Simulation summary

Formula  Space group  System  Theory  Remark  Total (electronic + ionic) dielectric constant  measured
Ca$_{2}$PtO$_{4}$  Cmmm  -  PBEsol  -  10.1  -
YIn3N4  P-43m  -  PBEsol  doubtful  13.2  -
K2Li2SeTe  P4mm  -  r2SCAN+D3(BJ)  -  7.7  -
ordered K$_{0.5}$Na$_{0.5}$NbO$_{3}$  Pm  -2.25% biaxial strain parallel to (001), zero out-of-plane strain  PBEsol  -  58.1  unstrained K0.5Na0.5NbO3 (alloy, Amm2): static permittivity 402 (ceramic, at 1 kHz, 96.2% dense)
PbF4  I41/amd  -  PBEsol  -  9.8  -
KLiCdO2  P3m1  -  r²SCAN  -  9.5  -
CdSnF$_{6}$  Fm-3m  fixed CaSnF$_{6}$ cell  r²SCAN  -  4.9  -
potassium sulfite  P-3m1  -  r2SCAN+D3(BJ)  -  6.5  -